Calculations on SiO2(010) surface in Cc (8.7 Å thin film) with GGA-PBEsol yield an ionization potential of 6.61 eV. When SiO2 (amorphous) is measured, the ionisation energy is 9.4 eV.
Calculations on the (010) surface plane of Sr3P4 (strontium phosphide) in Fdd2 (4.3 Å thin film) with r²SCAN yield an ionization potential of 3.29 eV.
With LDA, we obtain for a sheet of Sb2SSeTe in R3m (1 layer) (remark: doubtful) an ionization potential of 5.69 eV.
Calculations on a freestanding sheet of Ge2NBr in Pmn2_1 (1-layer slab) with HSE06@PBE yield an ionization potential of 5.50 eV.
Calculations on a (110) film of ScAlN2 (about 8 Å thick ({100} on the underlying cubic axes), with Ga for the outermost Sc) with LDA yield an ionization potential of 5.17 eV.
Calculations on the (11-20) surface of InAlP2 in P3m1 (10.0 Å film) with r²SCAN yield an ionization potential of 5.66 eV.
With PBEsol+SOC, we obtain for the (0001) surface of trigonal Te in P3121 (6.0 Å film) an ionization potential of 5.60 eV. In the lab, Te (P3121) shows an ionisation energy of 4.9 eV (sum of gap and electron affinity).
With optB88-vdW, we obtain for a freestanding sheet of MoSeTe in Pm (2 monolayers) (remark: doubtful) an ionization potential of 5.01 eV.